Computed values

At the PBEsol ΔSCF on r2SCAN+rVV10 geometries level, a surface Zr atom (bonded to 6 O, and to N of the adsorbate; 1.4 Å below the adsorbate-free surface's top heavy atom; one of 2 alike) beside intact adsorbed benzotriazole on clean monoclinic ZrO2(-111) surface (coverage 0.75 per nm²) (remark: its lab check passed, but had no case like this; less sure for a transition metal in a compound) shows a Zr 3d5/2 relative binding energy (substrate line set to zero) of 0.05 eV.